Simulation summary

TaWTe4 (Pmn21), neutral W monovacancy (V_W), W-rich
functional: r2SCAN+rVV10
defect formation energy: 1.62 eV

Mn2Pt5Ga (Cmmm), neutral Mn monovacancy (V_Mn), Mn-rich
functional: DFT (r2SCAN)
defect formation energy: 2.38 eV

MgHg2Cd2Te5 (I-4m2), neutral Cd vacancy, Cd-rich
functional: r2SCAN+rVV10
defect formation energy: 2.48 eV

CaMnF6 (R-3), neutral Mn monovacancy (V_Mn), Mn-rich
functional: r2SCAN+U
defect formation energy: 14.88 eV